Q: What does dielectric-dependent PBE0 give for amorphous Ta0.9Pr0.1O2.4 on Si (remark: a learned potential made the glass; this method failed its lab check; 4f levels left out)?
A: The computed Eg of the dielectric is 5.580 eV.

Task: estimate the dielectric-dependent PBE0 result for amorphous Y0.7Lu0.3O1.5 on GaN (remark: a learned potential made the glass).
Answer: computed Eg of the dielectric 5.610 eV

Task: estimate the dielectric-dependent PBE0 result for the amorphous B0.7Al0.3O1.5/single-layer WS2 heterojunction (remark: a learned potential made the glass; this method failed its lab check).
Answer: computed Eg of the dielectric 9.244 eV

Q: What does dielectric-dependent PBE0 give for the amorphous La0.9Lu0.1O1.5/GaN heterojunction (remark: a learned potential made the glass)?
A: The computed Eg of the dielectric is 5.000 eV.